Calculated properties

When the reaction O-H* + Zr(NMe2)4 → O-Zr(NMe2)3* + HNMe2 (Zr(NMe2)4 = tetrakis(dimethylamido)zirconium) at a full inhibitor layer of acetic acid (bound by AcOH + OH* → C2H3O2* + H2O; 3.4 per nm²), less one molecule per cell, on a-SiO2 with a surface OH coverage of 4.1 per nm² (A = 1.45 nm², P = 10 Pa) is calculated with transition-state theory on r2SCAN+rVV10 (remark: not checked against measurements; from a constrained structure, not a true saddle; one patch of a glass that a learned potential made; the slab has a lower form; with estimated vibrations), the Arrhenius parameter Ea for the rate constant from the adsorbed state at 250 °C is 0.06 eV, the log10 of the forward prefactor in s⁻¹ at 250 °C, with the adsorbed state as the initial state is 13.1, the lg(k/s⁻¹) for the reaction starting from the adsorbed state, 250 °C is 12.5, the lg(k_rev/s⁻¹), T = 250 °C is -0.4 and the log10 of the reactive sticking probability at 250 °C is -1.1.

When the reaction O-H* + RuCpEt(CO)2 → O-RuEt(CO)2* + CpH (RuCpEt(CO)2 = dicarbonyl(cyclopentadienyl)(ethyl)ruthenium) on TiN(111), with a full layer of O in the places of the next N, and H on one O in three (0.93 nm² cell, gas at 10 Pa) is calculated with transition-state theory on rev-vdW-DF2//r2SCAN+rVV10 (remark: this method missed its lab check on sticking probabilities; from a constrained structure, not a true saddle; with estimated vibrations), the Arrhenius parameter Ea for the rate constant from the adsorbed state at 250 °C is 1.62 eV, the lg(k/s⁻¹) for the reaction starting from the adsorbed state, 250 °C is -4.0 and the log10 of the reactive sticking probability at 250 °C is -15.6.

When the reaction [C5H7O2]* + Ru(dmbd)(CO)3 → [C5H7O2]Ru(dmbd)(CO)2* + CO (Ru(dmbd)(CO)3 = tricarbonyl(2,3-dimethylbutadiene)ruthenium) at a full inhibitor layer of acetylacetone (enol) (bound by Hacac → C5H7O2* + ½ H2; 2.7 per nm²) on pristine Cu(111) (A = 1.48 nm², P = 10 Pa) is calculated with transition-state theory on r2SCAN+rVV10 (remark: not checked against measurements; with estimated vibrations), the Arrhenius parameter Ea for the rate constant from the adsorbed state at 250 °C is 2.11 eV, the log10 of the forward prefactor in s⁻¹ at 250 °C, with the adsorbed state as the initial state is 11.1, the lg(k/s⁻¹) for the reaction starting from the adsorbed state, 250 °C is -9.3, the lg(k_rev/s⁻¹), T = 250 °C is 11.0 and the log10 of the reactive sticking probability at 250 °C is -23.0.

We ran transition-state theory on HSE06-D3(BJ)//r2SCAN+rVV10 on the reaction Ru(CO)3(tmm·H)* + H2 → Ru(CO)2(tmm·H)(H2)* + CO on β-Si3N4(0001) with 6.0 OH and 6.0 NH per nm², carrying the product of O-H* + Ru(tmm)(CO)3 → O-Ru(CO)3(tmm·H)* (A = 1.50 nm², P = 10 Pa) (remark: not checked against measurements; a lower path may exist; the ligand could probably leave far faster unaided; the slab has a lower form) and found that its Arrhenius parameter Ea for the rate constant from the adsorbed state at 250 °C is 1.05 eV, its lg(k/s⁻¹) for the reaction starting from the adsorbed state, 250 °C is 3.4, its lg(k_rev/s⁻¹), T = 250 °C is 10.0 and its log10 of the reactive sticking probability at 250 °C is -9.4.